Calculations on Ca₃Ge₂ (space group R3̄) with r²SCAN yield a shear modulus G of 24 GPa and an elastic modulus (E) of 59 GPa.
Calculations on As₂C₂Hf₃ (space group P3̄m1) with r²SCAN yield a compression modulus of 168 GPa.
Calculations on Mo₃S₃₈W₁₇ (space group Imm2) with r²SCAN+rVV10 yield a crystallographic density Dx of 7.09 g/cm^3, a formation energy ΔEcp relative to the most competing phases of 64 meV per atom and a cohesive energy per atom of 5.64 eV/atom.
With HSE06, we obtain for Be₂Na₃P₃Zn (space group Cmcm) a calculated E_gap of 2.17 eV.
With PBEsol, we obtain for Bi₄Ge₃O₁₂ (space group I4̄3d) a total magnetic moment per atom of 0.00 μB per atom.
Calculations on Cr₉Si₂O₁₅(CH₃)₂(BO₃) (space group P1̄) with r²SCAN+U+rVV10 yield an exfoliation energy of 5.0 meV/Å².
With r²SCAN, we obtain for Bi₁₆O₂₅ (space group P1) a shear modulus G of 32 GPa and an elastic modulus (E) of 78 GPa.
Calculations on AlCu₂InTe₄ (space group I4̄) with DD-RSH-CAM with spin-orbit coupling yield a calculated E_gap of 1.65 eV.
With r²SCAN, we obtain for the (001) surface of LuHfTaN4 (space group Cmc21) a γ_surf of 1.72 J m-2.
Calculations on Ti2V5W2Cd5 (space group P4/mmm) with r²SCAN yield a shear modulus G of 13 GPa and an elastic modulus (E) of 37 GPa.
Calculations on beta-OPb with r²SCAN+rVV10 for the defects, against the other code's G0W0 band edges yield a p-type doping limit above the G0W0 VBM of 1.02 eV and an n-type Fermi-level limit below the G₀W₀ conduction band edge of -0.12 eV.
With r²SCAN+rVV10, we obtain for O₂Se (space group Ama2) a crystallographic density Dx of 4.42 g/cm^3, a formation energy ΔEcp relative to the most competing phases of 7 meV per atom and a cohesive energy per atom of 3.55 eV/atom. Experiment gives O2Se (selenolite, tetragonal, P42/mbc) a density of 4.161 g/cm³ (299 K, X-ray diffraction).
Calculations on CeLuSb₂ (space group R3̄m) with r²SCAN (remark: the magnetic order is undecided) yield a total magnetic moment per atom of 0.00 μB per atom.
Calculations on CSi (space group Aem2) with r²SCAN yield a total magnetic moment per atom of 0.00 μB per atom.
With r²SCANh, we obtain for Ga16Sn7RuO40 (space group P1) a volume of 11.8 A^3/atom.
With r²SCAN, we obtain for LiAlMo2N4 (space group Pnnm) a compression modulus of 273 GPa.